At the r2SCAN level, PtTaTi2 (space group Ama2, no. 40) shows a plasma frequency of 3.32 eV, a rms Fermi velocity of 3.12 ×10⁵ m/s, a resistivity times mean free path of 14.7 ×10⁻¹⁶ Ω m², a lowest plasma frequency of 3.15 eV, a highest plasma frequency of 3.56 eV and a resistivity times mean free path along best axis of 12.6 ×10⁻¹⁶ Ω m².

At the r2SCAN level, CrNi14Ti (space group P4/mmm, no. 123) shows a plasma frequency of 3.48 eV, a rms Fermi velocity of 2.01 ×10⁵ m/s, a resistivity times mean free path of 11.5 ×10⁻¹⁶ Ω m², a lowest plasma frequency of 2.65 eV, a highest plasma frequency of 3.83 eV and a resistivity times mean free path along best axis of 10.1 ×10⁻¹⁶ Ω m².

According to r2SCAN, Co3RuGa4 (space group Pmmm) has a plasma frequency of 3.84 eV, a rms Fermi velocity of 5.21 ×10⁵ m/s, a resistivity times mean free path of 18.4 ×10⁻¹⁶ Ω m², a lowest plasma frequency of 3.22 eV, a highest plasma frequency of 4.41 eV and a resistivity times mean free path along best axis of 14.7 ×10⁻¹⁶ Ω m².

According to r2SCAN, Sc2Mg2CuAgAu2 (space group P-4m2) has a plasma frequency of 5.54 eV, a rms Fermi velocity of 6.32 ×10⁵ m/s, a resistivity times mean free path of 10.6 ×10⁻¹⁶ Ω m², a lowest plasma frequency of 5.47 eV, a highest plasma frequency of 5.57 eV and a resistivity times mean free path along best axis of 10.4 ×10⁻¹⁶ Ω m².

According to r2SCAN, BaCoGa2 (space group Cmcm, no. 63) has a plasma frequency of 2.89 eV, a rms Fermi velocity of 3.95 ×10⁵ m/s, a resistivity times mean free path of 24.9 ×10⁻¹⁶ Ω m², a lowest plasma frequency of 2.00 eV, a highest plasma frequency of 4.08 eV and a resistivity times mean free path along best axis of 13.2 ×10⁻¹⁶ Ω m².

According to r2SCAN, Ta2RhPd6 (space group C2/m) has a plasma frequency of 3.39 eV, a rms Fermi velocity of 3.69 ×10⁵ m/s, a resistivity times mean free path of 17.2 ×10⁻¹⁶ Ω m², a lowest plasma frequency of 2.85 eV, a highest plasma frequency of 3.66 eV and a resistivity times mean free path along best axis of 14.9 ×10⁻¹⁶ Ω m².

According to r2SCAN, Ga6Sr5 (space group Cmmm, no. 65) has a plasma frequency of 2.48 eV, a rms Fermi velocity of 3.19 ×10⁵ m/s, a resistivity times mean free path of 27.2 ×10⁻¹⁶ Ω m², a lowest plasma frequency of 1.40 eV, a highest plasma frequency of 3.15 eV and a resistivity times mean free path along best axis of 16.7 ×10⁻¹⁶ Ω m².

According to r2SCAN, Ca3LaS4 (space group Cmmm, no. 65) has a plasma frequency of 3.32 eV, a rms Fermi velocity of 6.39 ×10⁵ m/s, a resistivity times mean free path of 28.6 ×10⁻¹⁶ Ω m², a lowest plasma frequency of 3.06 eV, a highest plasma frequency of 3.54 eV and a resistivity times mean free path along best axis of 25.9 ×10⁻¹⁶ Ω m².

According to r2SCAN, InLa2MgN (space group P4/mmm, no. 123) has a plasma frequency of 2.16 eV, a rms Fermi velocity of 4.16 ×10⁵ m/s, a resistivity times mean free path of 46.9 ×10⁻¹⁶ Ω m², a lowest plasma frequency of 2.08 eV, a highest plasma frequency of 2.29 eV and a resistivity times mean free path along best axis of 45.6 ×10⁻¹⁶ Ω m².

At the r2SCAN level, Al4CaZn2 (space group Cmmm, no. 65) shows a plasma frequency of 6.19 eV, a rms Fermi velocity of 9.34 ×10⁵ m/s, a resistivity times mean free path of 13.0 ×10⁻¹⁶ Ω m², a lowest plasma frequency of 4.51 eV, a highest plasma frequency of 6.89 eV and a resistivity times mean free path along best axis of 10.2 ×10⁻¹⁶ Ω m².

At the r2SCAN level, Ir4Nb4Ru5 (space group I4/m, no. 87) shows a plasma frequency of 3.31 eV, a rms Fermi velocity of 3.20 ×10⁵ m/s, a resistivity times mean free path of 15.9 ×10⁻¹⁶ Ω m², a lowest plasma frequency of 2.86 eV, a highest plasma frequency of 4.05 eV and a resistivity times mean free path along best axis of 10.2 ×10⁻¹⁶ Ω m².

At the r2SCAN level, Zr6MnAu2 (space group P-62m) shows a plasma frequency of 2.98 eV, a rms Fermi velocity of 2.75 ×10⁵ m/s, a resistivity times mean free path of 16.3 ×10⁻¹⁶ Ω m², a lowest plasma frequency of 2.21 eV, a highest plasma frequency of 4.12 eV and a resistivity times mean free path along best axis of 8.83 ×10⁻¹⁶ Ω m².

According to r2SCAN, OZr4 (space group R-3, no. 148) has a plasma frequency of 1.70 eV, a rms Fermi velocity of 2.55 ×10⁵ m/s, a resistivity times mean free path of 46.4 ×10⁻¹⁶ Ω m², a lowest plasma frequency of 1.56 eV, a highest plasma frequency of 1.94 eV and a resistivity times mean free path along best axis of 34.8 ×10⁻¹⁶ Ω m².

At the r2SCAN level, Zr3Bi2Te (space group Cmcm) shows a plasma frequency of 1.92 eV, a rms Fermi velocity of 4.71 ×10⁵ m/s, a resistivity times mean free path of 65.8 ×10⁻¹⁶ Ω m², a lowest plasma frequency of 1.48 eV, a highest plasma frequency of 2.40 eV and a resistivity times mean free path along best axis of 44.6 ×10⁻¹⁶ Ω m².

At the r2SCAN level, In6Ir4Sr (space group I-42m, no. 121) shows a plasma frequency of 2.25 eV, a rms Fermi velocity of 2.58 ×10⁵ m/s, a resistivity times mean free path of 27.7 ×10⁻¹⁶ Ω m², a lowest plasma frequency of 2.18 eV, a highest plasma frequency of 2.37 eV and a resistivity times mean free path along best axis of 25.5 ×10⁻¹⁶ Ω m².

According to r2SCAN, AlCuY2 (space group Fm-3m, no. 225) has a plasma frequency of 3.10 eV, a rms Fermi velocity of 3.53 ×10⁵ m/s and a resistivity times mean free path of 18.9 ×10⁻¹⁶ Ω m².

According to r2SCAN, Cu4MgScSn2 (space group P4/mmm, no. 123) has a plasma frequency of 4.70 eV, a rms Fermi velocity of 7.26 ×10⁵ m/s, a resistivity times mean free path of 17.1 ×10⁻¹⁶ Ω m², a lowest plasma frequency of 4.65 eV, a highest plasma frequency of 4.81 eV and a resistivity times mean free path along best axis of 15.2 ×10⁻¹⁶ Ω m².

At the r2SCAN level, Ti5Ru6In (space group Immm) shows a plasma frequency of 3.45 eV, a rms Fermi velocity of 5.18 ×10⁵ m/s, a resistivity times mean free path of 23.0 ×10⁻¹⁶ Ω m², a lowest plasma frequency of 3.22 eV, a highest plasma frequency of 3.73 eV and a resistivity times mean free path along best axis of 20.0 ×10⁻¹⁶ Ω m².

At the r2SCAN level, CuGaNi (space group Cm, no. 8) shows a plasma frequency of 6.54 eV, a rms Fermi velocity of 6.87 ×10⁵ m/s, a resistivity times mean free path of 8.12 ×10⁻¹⁶ Ω m², a lowest plasma frequency of 5.90 eV, a highest plasma frequency of 7.03 eV and a resistivity times mean free path along best axis of 7.28 ×10⁻¹⁶ Ω m².

At the r2SCAN level, GaRu2Sc (space group Fm-3m, no. 225) shows a plasma frequency of 5.48 eV, a rms Fermi velocity of 3.85 ×10⁵ m/s and a resistivity times mean free path of 6.70 ×10⁻¹⁶ Ω m².

At the r2SCAN level, Mg2IrPt9 (space group P4/mmm) shows a plasma frequency of 4.19 eV, a rms Fermi velocity of 3.52 ×10⁵ m/s, a resistivity times mean free path of 11.3 ×10⁻¹⁶ Ω m², a lowest plasma frequency of 2.74 eV, a highest plasma frequency of 4.76 eV and a resistivity times mean free path along best axis of 9.04 ×10⁻¹⁶ Ω m².

According to r2SCAN, Ge3La2Pd (space group Imm2, no. 44) has a plasma frequency of 3.05 eV, a rms Fermi velocity of 4.67 ×10⁵ m/s, a resistivity times mean free path of 27.5 ×10⁻¹⁶ Ω m², a lowest plasma frequency of 2.90 eV, a highest plasma frequency of 3.13 eV and a resistivity times mean free path along best axis of 25.7 ×10⁻¹⁶ Ω m².

According to r2SCAN, AlLa2Rh3Si4 (space group P-4m2, no. 115) has a plasma frequency of 4.14 eV, a rms Fermi velocity of 4.89 ×10⁵ m/s, a resistivity times mean free path of 14.7 ×10⁻¹⁶ Ω m², a lowest plasma frequency of 2.46 eV, a highest plasma frequency of 4.77 eV and a resistivity times mean free path along best axis of 11.5 ×10⁻¹⁶ Ω m².

At the r2SCAN level, Nb5Sn6Ti5 (space group Amm2, no. 38) shows a plasma frequency of 2.28 eV, a rms Fermi velocity of 2.66 ×10⁵ m/s, a resistivity times mean free path of 27.4 ×10⁻¹⁶ Ω m², a lowest plasma frequency of 1.23 eV, a highest plasma frequency of 3.51 eV and a resistivity times mean free path along best axis of 12.4 ×10⁻¹⁶ Ω m².